Calculations on Pt5SrSi2 (space group Immm, orthorhombic) with DFT-r2SCAN (remark: metallic, and in good metals electrons carry most of the heat) yield a B/G ratio of 2.29, a v_l of 4.34 km/s, a transverse speed of sound of 2.28 km/s, an average sound velocity of 2.55 km/s, a θ_D of 295 K and a lower limit of lattice thermal conductivity of 0.75 W/(m·K).